[HSE06+D3] Zn2Mg2As2Te in R-3m: net moment = 0.00 μB per atom
[r2SCAN+rVV10] RbRhS2 in R-3m, (10-14) surface: surface energy = 0.60 J/m²
[r2SCAN+U] K2MgNiSi2O7 in P312: volume = 11.2 Å³ per atom
[r2SCAN+rVV10] SnHgCu2Te4 in Pmn21: mean surface energy of the equilibrium shape = 0.38 J/m², share of the equilibrium shape on its main form of face = 44 %, flatness of the equilibrium shape = 1.3, elongation of the equilibrium shape = 1.24, sphericity of the equilibrium shape = 0.90, formation energy of a 5 nm particle = -0.063 eV per atom
[r2SCAN] Nb2TaBa2CsO10 in P4/mmm: calculated band gap = 2.43 eV
[r2SCAN] Tl2Sr2TiNb2O10 in Fmm2: volume = 14.3 Å³ per atom
[r2SCAN] Na3VO4 (trisodium orthovanadate) in I-42m: energy of formation = -2.32 eV per atom [observed: Na3VO4 (phase not stated): formation enthalpy = -1756 kJ/mol, or -2.275 eV/atom (hexagonal)]
[r2SCAN] Ni5TiTe2 in I4/mmm, NSP calculation: density = 7.47 g/cm³, cohesive energy = 4.27 eV/atom, states at Fermi level = 0.977 per eV per atom
[r2SCAN+rVV10] Sn2MnS2Cl2 in C2/m: largest atomic moment = 4.30 μB, magnetisation = 0.00 T, lead of parallel spins over the best other order = -13 meV per magnetic atom
[r2SCAN+rVV10] Li2CdTe2 in R3m: shear modulus = 11.6 GPa, Young's modulus = 30.4 GPa
[r2SCAN] Ni23Ge6Se4 in C222: energy of formation = -0.26 eV per atom
[r2SCAN] Ta17TiMnLi17O36 in Cm: density = 9.38 g/cm³, energy above competing phases = 19 meV/atom, cohesive energy = 6.35 eV/atom